{"formula": "La2OsRhAs2O2", "sg": "P-4m2", "xc": "DFT (r2SCAN)", "V/N [Å³ per atom]": 18.2}
{"formula": "Tl(HF)2(AsF6)F2", "sg": "P21/c", "xc": "r2SCAN+rVV10", "C44 [GPa]": 5.2, "C55 [GPa]": 14.5, "C66 [GPa]": 28.2, "C15 [GPa]": 0.5, "C25 [GPa]": 0.9, "C35 [GPa]": 7.6}